First-principles data

We ran HSE06 on oxygen vacancy with incorporated nitrogen near the interface between amorphous Al₂O₃ and the amorphous InGa₃Zn₂O₈ beneath it (d_int = 1.2 Å (in a-Al₂O₃, from interface #1)) (remark: one site in one model) and found that its total spin magnetization in charge state +3 is 2 Bohr magnetons, its length of the shortest bond formed by the N atom, with O, charge state +3 is 1.242 angstrom, its IAO charge of the N atom, charge state +3 is -0.12 e and its max. Hirshfeld spin per atom (N, q = +3) is 1.16 Bohr magnetons.

When the gas-phase abstraction Al(CH3)2Cl + CH3 → Al(CH3)2 + CH3Cl is calculated with PBE0-D3(BJ)//ωB97X-D3(BJ), the enthalpy change of the reaction at 298 K is 152.1 kJ mol⁻¹.

When CH2CH adsorbed on Mo(110) precovered with 8.0 O per nm² (1.12 nm² cell) is calculated with r2SCAN+rVV10//rev-vdW-DF2 (remark: the same calculation in rev-vdW-DF2 missed its lab check on clean surfaces; the layer rearranges into a higher form than its reference, and a lower one may exist; an adsorbed state may be short-lived), the change in E_ads with respect to the pristine surface (positive = less strongly bound) is 0.89 eV.

When the O-loss channel forming MoO⁻ in DEA to gaseous MoO₂ is calculated with CCSD(T)//ωB97X-D3(BJ) (remark: not checked against measurements; some of this molecule's thresholds have a large triples correction; a ground state's spin is unsure), the thermochemical threshold at 0 K is 5.24 eV.

When monolayer Bi2Se3 on a polar monolayer of α-In2Se3 (1×1 on 1×1 cells, the polar layer strained to fit, the polar layer's dipole away from Bi2Se3, which lies on its sixfold side) is calculated with optB86b-vdW (remark: not checked against measurements), the VBM energy difference ΔE_VBM (Bi₂Se₃ minus polar layer) is 0.441 eV, the valence band edge E_v of Bi₂Se₃ referenced to the vacuum level beneath the polar layer is -5.000 eV, the E_CBM(Bi₂Se₃) − E_CBM(polar layer) is 0.397 eV and the conduction band minimum of Bi₂Se₃ relative to the vacuum level below the polar layer is -4.169 eV.

When titanium nitride (TiN) (Fm-3m) ([1-10] shear on (110) at fixed hydrostatic p = 4 GPa, other σ_ij relaxed, σ and ε taken with respect to the unsheared state at p) is calculated with r2SCAN, the separation of the titanium–nitrogen neighbours most extended by the load when sheared to 0% strain is 2.106 angstrom, the separation of the titanium–nitrogen neighbours most extended by the load when sheared to 1.4% strain is 2.122 angstrom, the separation of the titanium–nitrogen neighbours most extended by the load when sheared to 3.5% strain is 2.146 angstrom, the separation of the titanium–nitrogen neighbours most extended by the load when sheared to 7% strain is 2.190 angstrom and the separation of the titanium–nitrogen neighbours most extended by the load when sheared to 10.5% strain is 2.239 angstrom.

When an O atom (neighbours In at 2.09 Å (which has 6 O), In at 2.11 Å (6 O), In at 2.24 Å (6 O), In at 2.25 Å (6 O)) in amorphous In-Ga-Zn oxide (In:Ga:Zn = 5:1:3) (defect-free, quenched sample 1, 1 eV broadening, energy scale calibrated to ZnO's measured peak) is calculated with r2SCAN with half a core hole (remark: not checked against measurements; a learned potential made the glass), the O K-edge XANES peak height (absolute cross section, peak 1 of 3) is 1.05 Mb, the maximum cross-section σ_max of O K-edge absorption peak 2 of 3 is 0.79 Mb and the O K-edge XAS peak height (absolute cross section, 3rd of 3 peaks) is 0.91 Mb.

When Si-terminated fluorite CoSi2(210) with a flat, clean surface ((1×1) surface cell) is calculated with r2SCAN, the top interlayer relaxation Δd_12 (negative = contraction) is -21.7 %.

We ran r2SCAN+rVV10 on the etch step XeF2(g) → F (on 1 Al) + XeF (on 1 Al) (XeF2 breaking its Xe-F bond) on adsorbate-free Al(111) (cell area 1.10 nm²) (remark: not checked against measurements; no saddle was found) and found that its reaction barrier with respect to the path's starting point is 0.00 eV.

When the gas-phase dissociative ionization e⁻ + CH2NH2 → CH2=NH + H⁺ + 2 e⁻ (parent molecule: aminomethyl radical) is calculated with CCSD(T)//ωB97X-D3(BJ) (remark: not checked against measurements), the thermochemical threshold at 0 K is 15.14 eV.

We ran ωB97X-D3(BJ) on the gas-phase oxidative addition Pt(CH3)2(cod) + H2 → PtH2(CH3)2(cod) (cod: 1,5-cyclooctadiene) (remark: the path may end in a higher isomer of the product) and found that its ΔS_r(T = 298 K, P = 1 bar) is -128.2 J/(mol K) and its change in zero-point energy on reaction is 24.1 kJ mol⁻¹.

When PdBi intermetallic (P6₃/mmc) ((10-10) single crystal, transport along [-12-10], fully diffuse surface scattering (p = 0)) is calculated with r2SCAN + a Boltzmann size-effect model (remark: not checked against measurements; its bulk resistivity comes from a calculation that missed its lab check), the film resistivity ρ at t = 5 nm, T = 295 K is 17.8 μΩ-cm, the film resistivity ρ at t = 10 nm, T = 295 K is 14.5 μΩ-cm and the film resistivity ρ at t = 20 nm, T = 295 K is 12.6 μΩ-cm.

We ran HSE06 on r2SCAN geometries on an In atom (bonded to 5 O; 2.66 Å from the defect) at interstitial H (charge +1; as a hydroxyl; nearest metals Ga at 2.5 Å, Ga at 2.6 Å, Zn at 2.6 Å, In at 2.7 Å and Ga at 2.9 Å) in a-InGaZnO₄ at a low density of 5.24 g/cm³ (remark: such values missed their lab check, which had only other elements; a learned potential made the glass; the sign means little, as η is near 1) and found that its ¹¹⁵In C_Q is 262 MHz.

When a surface Hf atom (bonded to 6 O, and to C of the adsorbate; 1.4 Å below the adsorbate-free surface's top heavy atom) beside intact adsorbed AlMe3 on a-HfO₂ (6.7 OH/nm²) (at a coverage of 0.84/nm²) is calculated with PBEsol ΔSCF on r2SCAN+rVV10 geometries (remark: its lab check passed, but had no case like this; one small patch, and a learned potential made the glass; its calibration, in a metal, may not carry over; a bond of the surface opens; less sure for a transition metal in a compound), the binding energy E_b of the hafnium 4f7/2 level with respect to the vacuum level of the surface without adsorbates (calibrated to one measured line) is 20.95 eV.

When the reaction Cu(acac)2* → Cu(acac)* + acac* on Al-terminated θ-CuAl2(001) precovered with 1.6 acac per nm² (1.83 nm² cell, acac: acetylacetonate) is calculated with optB88-vdW//rev-vdW-DF2 (remark: the same calculation in rev-vdW-DF2 missed its lab check on clean surfaces' barriers; the barrier may be far too high, as the path may not begin at the reactant's lowest pose; the saddle has no imaginary mode on a rigid slab; the surface itself rearranges), the E_TS relative to the gas-phase reactant is -3.80 eV.

When the gas-phase dissociative ionization e⁻ + MoCp(CO) → MoCp⁺ + CO + 2 e⁻ is calculated with PBE0-D3(BJ)//ωB97X-D3(BJ) (remark: not checked against measurements; a ground state's spin is unsure), the thermochemical threshold at 0 K is 8.14 eV.